With r2SCAN+rVV10, we obtain for PtC4O2N2H10Cl2 [P-1] an energy spacing of the two uppermost valence bands of 0.18 eV.